Ge(100)-(2×1):H,OH (one OH and one H per dimer, every OH on the same side of the row) after substituting Cl for 3.1 OH per nm², reaction OH(surface) + 1/2 Cl2(g) → Cl(surface) + 1/2 O2(g) + 1/2 H2(g), 1.28 nm² cell; rev-vdW-DF2//r2SCAN+rVV10 (remark: r2SCAN+rVV10 missed its lab check on metals); mean reaction energy (from zero up to this coverage): 0.96 eV
initially bare W(110), after adsorbing 4.7 Br per nm², reaction Br(g) → Br(surface), 0.85 nm² cell; RPBE//r2SCAN+rVV10 (remark: r2SCAN+rVV10 missed its lab check); mean reaction energy (from zero up to this coverage): -3.23 eV
initially bare ZrN(100), after adsorbing 4.8 Cl per nm², reaction HCl(g) → Cl(surface) + 1/2 H2(g), 0.84 nm² cell; rev-vdW-DF2//r2SCAN+rVV10 (remark: not checked against measurements); mean reaction energy (from zero up to this coverage): -2.07 eV
initially bare 4H-SiC(112̄0) after adsorption of 11.2 Cl per nm², reaction 1/2 Cl2(g) → Cl(surface), 1.07 nm² cell; HSE06//r2SCAN+rVV10 (remark: r2SCAN+rVV10 missed its lab check on metals; a rebuilt layer, which a real surface needn't reach); mean reaction energy (from zero up to this coverage): -1.79 eV; mean reaction energy (from 7.5 per nm² up to this coverage): -1.26 eV
Ag(111) slab, initially bare, with N surface coverage of 1.2 atoms per square nanometre, reaction NH3(g) → N(surface) + 3/2 H2(g), 0.86 nm² cell; rev-vdW-DF2//r2SCAN+rVV10 (remark: r2SCAN+rVV10 missed its lab check); mean reaction energy (from zero up to this coverage): 3.71 eV
Co(0001) slab, initially bare, with Cl surface coverage of 19.0 atoms per square nanometre, reaction HCl(g) → Cl(surface) + 1/2 H2(g), 0.63 nm² cell; RPBE//r2SCAN+rVV10 (remark: r2SCAN+rVV10 missed its lab check; a lower structure may exist; a rebuilt layer, which a real surface needn't reach; its electronic state is in doubt); mean reaction energy (from zero up to this coverage): -0.07 eV
β-Si₃N₄(101̄0) with 4.5 NH₂ and 4.5 NH per nm², after replacing 1.5 NH₂ per nm² by F, reaction NH2(surface) + HF(g) → F(surface) + NH3(g), 1.32 nm² cell; rev-vdW-DF2//r2SCAN+rVV10 (remark: not checked against measurements); mean reaction energy (from zero up to this coverage): -1.06 eV; mean reaction energy (from 0.8 per nm² up to this coverage): -1.05 eV
initially bare Cu(100), after adsorbing 23.7 F per nm², reaction HF(g) → F(surface) + 1/2 H2(g), 1.01 nm² cell; RPBE//r2SCAN+rVV10 (remark: r2SCAN+rVV10 missed its lab check; a rebuilt layer, which a real surface needn't reach); mean reaction energy (from zero up to this coverage): 0.48 eV
formerly bare GaN(101̄0) after exchanging 1.0 N per nm² for F at 3 F per N, reaction N(surface) + 3/2 F2(g) → 3 F(surface) + 1/2 N2(g), 0.99 nm² cell; HSE06//r2SCAN+rVV10 (remark: not checked against measurements); mean reaction energy (from zero up to this coverage): -11.60 eV
Ir(111) precovered with 0.25 ML O at fcc hollow sites in a (2×2) arrangement, plus 3.9 adsorbed F per nm², reaction HF(g) → F(surface) + 1/2 H2(g), 1.02 nm² cell; RPBE//r2SCAN+rVV10 (remark: r2SCAN+rVV10 missed its lab check); mean reaction energy (from zero up to this coverage): 0.52 eV
initially clean GaAs(110) after adsorption of 8.9 O atoms per nm², reaction 1/2 O2(g) → O(surface), 1.35 nm² cell; HSE06//r2SCAN+rVV10 (remark: r2SCAN+rVV10 missed its lab check on metals; a rebuilt layer, which a real surface needn't reach); mean reaction energy (from zero up to this coverage): -2.39 eV; mean reaction energy (from 4.4 per nm² up to this coverage): -2.37 eV
Pd(111) slab, initially bare, with Cl surface coverage of 7.6 atoms per square nanometre, reaction 1/2 Cl2(g) → Cl(surface), 0.79 nm² cell; r2SCAN+rVV10 (remark: this method missed its lab check; its electronic state is in doubt; r2SCAN+rVV10's magnetism here may be an artefact); mean reaction energy (from zero up to this coverage): -1.70 eV; mean reaction energy (from 5.1 per nm² up to this coverage): -0.98 eV
initially bare Ru(10-10), after adsorbing 13.1 H per nm², reaction 1/2 H2(g) → H(surface), 0.92 nm² cell; rev-vdW-DF2//r2SCAN+rVV10 (remark: r2SCAN+rVV10 missed its lab check; r2SCAN+rVV10's magnetism here may be an artefact); mean reaction energy (from zero up to this coverage): -0.54 eV; mean reaction energy (from 8.7 per nm² up to this coverage): -0.46 eV
Si(111)(2×2) + 2.6 F/nm², adsorbed on the bare adatom–rest-atom surface, reaction F(g) → F(surface), 1.53 nm² cell; RPBE//r2SCAN+rVV10 (remark: r2SCAN+rVV10 missed its lab check on metals; a rebuilt layer, which a real surface needn't reach); mean reaction energy (from zero up to this coverage): -5.44 eV
F/c-TaN(100) (cubic phase) with 10.4 F atoms nm⁻² adsorbed on the originally clean surface, reaction HF(g) → F(surface) + 1/2 H2(g), 0.77 nm² cell; r2SCAN+rVV10 (remark: not checked against measurements; r2SCAN+rVV10's magnetism here may be an artefact; the starting surface has a lower form); mean reaction energy (from zero up to this coverage): -1.90 eV
diamond(111), with one H on each top C atom, after replacing 9.1 H per nm² by Cl, reaction H(surface) + HCl(g) → Cl(surface) + H2(g), 0.88 nm² cell; rev-vdW-DF2//r2SCAN+rVV10 (remark: r2SCAN+rVV10 missed its lab check on metals); mean reaction energy (from zero up to this coverage): 1.18 eV; mean reaction energy (from 4.6 per nm² up to this coverage): 1.77 eV
rearranged form of fluorinated monoclinic HfO2(-111), with F, after adsorbing 6.1 HF per nm², reaction HF(g) → HF(surface, split or whole), 1.31 nm² cell; HSE06//r2SCAN+rVV10 (remark: not checked against measurements; a rebuilt layer, which a real surface needn't reach); mean reaction energy (from zero up to this coverage): -1.06 eV; mean reaction energy (from 4.6 per nm² up to this coverage): -0.88 eV
initially bare HfN(100), after adsorbing 1.2 F per nm², reaction HF(g) → F(surface) + 1/2 H2(g), 0.81 nm² cell; rev-vdW-DF2//r2SCAN+rVV10 (remark: not checked against measurements); mean reaction energy (from zero up to this coverage): -2.45 eV
initially clean, siloxane-terminated α-quartz SiO₂(0001) with 2.8 O/nm² replaced by F (2 F per O), reaction O(surface) + 2 HF(g) → 2 F(surface) + H2O(g), 1.44 nm² cell; RPBE//r2SCAN+rVV10 (remark: not checked against measurements); mean reaction energy (from zero up to this coverage): -1.63 eV; mean reaction energy (from 1.4 per nm² up to this coverage): -1.50 eV
AlN(0001) with a 3:4 F:top-layer Al ratio, after substitution of 6.0 N nm⁻² by 3 F apiece, reaction N(surface) + 3 HF(g) → 3 F(surface) + NH3(g), 1.00 nm² cell; HSE06//r2SCAN+rVV10 (remark: not checked against measurements; a rebuilt layer, which a real surface needn't reach; the polar slab has an unscreened field); mean reaction energy (from zero up to this coverage): -3.88 eV; mean reaction energy (from 4.0 per nm² up to this coverage): -3.52 eV
initially bare InP(110), after adsorbing 2.7 N per nm², reaction 1/2 N2(g) → N(surface), 1.47 nm² cell; r2SCAN+rVV10 (remark: this method missed its lab check on metals; a rebuilt layer, which a real surface needn't reach); mean reaction energy (from zero up to this coverage): 0.06 eV; mean reaction energy (from 1.4 per nm² up to this coverage): -0.48 eV
initially bare Al(100), after adsorbing 9.4 N per nm², reaction N(g) → N(surface), 1.27 nm² cell; rev-vdW-DF2//r2SCAN+rVV10 (remark: r2SCAN+rVV10 missed its lab check; a rebuilt layer, which a real surface needn't reach); mean reaction energy (from zero up to this coverage): -7.16 eV
rearranged OH-terminated amorphous InGaZnO₄ after adsorption of 5.2 HCl/nm², reaction HCl(g) → HCl(surface, split or whole), 1.16 nm² cell; HSE06//r2SCAN+rVV10 (remark: not checked against measurements; a rebuilt layer, which a real surface needn't reach; one patch of a glass that a learned potential made); mean reaction energy (from zero up to this coverage): -1.34 eV; mean reaction energy (from 3.4 per nm² up to this coverage): -1.27 eV
bare tetragonal SrTiO₃(001), SrO-ended, after 5.0 O per nm² were each replaced by 2 F, reaction O(surface) + F2(g) → 2 F(surface) + 1/2 O2(g), 1.21 nm² cell; RPBE//r2SCAN+rVV10 (remark: not checked against measurements; a rebuilt layer, which a real surface needn't reach); mean reaction energy (from zero up to this coverage): -5.56 eV
Mo(211) slab, initially bare, with Br surface coverage of 4.1 atoms per square nanometre, reaction 1/2 Br2(g) → Br(surface), 0.97 nm² cell; r2SCAN+rVV10 (remark: this method missed its lab check; r2SCAN+rVV10's magnetism here may be an artefact); mean reaction energy (from zero up to this coverage): -3.34 eV; mean reaction energy (from 2.1 per nm² up to this coverage): -3.37 eV
initially bare Rh(100), after adsorbing 10.5 I per nm², reaction I(g) → I(surface), 1.15 nm² cell; r2SCAN+rVV10 (remark: this method missed its lab check; a rebuilt layer, which a real surface needn't reach; its electronic state is in doubt; r2SCAN+rVV10's magnetism here may be an artefact); mean reaction energy (from zero up to this coverage): -2.85 eV
initially bare α-Al2O3(1-102), after replacing 8.2 O per nm² by 2 F each, reaction O(surface) + 2 HF(g) → 2 F(surface) + H2O(g), 1.22 nm² cell; HSE06//r2SCAN+rVV10 (remark: not checked against measurements; a rebuilt layer, which a real surface needn't reach); mean reaction energy (from zero up to this coverage): -1.99 eV; mean reaction energy (from 6.6 per nm² up to this coverage): -1.92 eV